[MACE-MPA-0 (machine-learned potential)] Ti2Cu7 intermetallic (C2/m, #12): lowest zone-center optical phonon frequency (negative if imaginary) = 51.91 cm⁻¹